{"compound": "amorphous In-Ga oxide (In:Ga = 2:1)", "system": "In atom (bonded to 6 O; 2.51 Å from the defect) at interstitial H (charge -1; as a hydroxyl; nearest metals Ga at 2.3 Å, In at 2.4 Å, In at 2.5 Å, In at 2.7 Å and In at 2.8 Å)", "method": "DFT (r2SCAN)", "remark": "such values missed their lab check, which had only other elements; a learned potential made the glass; it may ionize in a larger cell; metals trap two of the electrons, and in HSE06 such forms are almost never as stable as charge +1", "QCC C_Q for In-115 [MHz]": 250, "EFG tensor asymmetry": 0.41}
{"compound": "amorphous In-Ga-Zn oxide (In:Ga:Zn = 2:1:2)", "system": "In atom (bonded to 5 O; 3.74 Å from the defect) at interstitial H (charge -1; as a hydroxyl; nearest metals Zn at 2.4 Å, Zn at 2.5 Å, In at 2.7 Å, In at 2.9 Å and In at 3.0 Å)", "method": "HSE06 on r2SCAN geometries", "remark": "such values missed their lab check, which had only other elements; a learned potential made the glass; it may ionize in a larger cell; metals trap two of the electrons, and in HSE06 such forms are almost never as stable as charge +1; includes a lasting rearrangement of the glass", "QCC C_Q for In-115 [MHz]": 261}
{"compound": "amorphous In-Ga-Zn-O (In:Ga:Zn = 5:1:6)", "system": "In atom (bonded to 6 O at 2.07 to 2.35 Å), defect-free, quenched sample 5", "method": "HSE06 on r2SCAN geometries", "remark": "such values missed their lab check, which had only other elements; a learned potential made the glass", "QCC C_Q for In-115 [MHz]": -219}
{"compound": "In-Zn-O in the amorphous phase (In:Zn at. ratio 5:1)", "system": "In atom (bonded to 6 O; to 5 O without the defect; 2.87 Å from the defect) at interstitial H (charge -1; as a hydroxyl; nearest metals Zn at 2.5 Å, Zn at 2.7 Å, In at 2.8 Å, In at 2.8 Å and In at 2.9 Å)", "method": "LAK on r2SCAN geometries", "remark": "such values missed their lab check, which had only other elements; a learned potential made the glass; it may ionize in a larger cell; metals trap two of the electrons, and in HSE06 such forms are almost never as stable as charge +1", "QCC C_Q for In-115 [MHz]": 305}